According to PBEsol, orthorhombic Na₃LiS₄ in C222, No. 21 has an atomic volume of 26.1 Å^3/atom.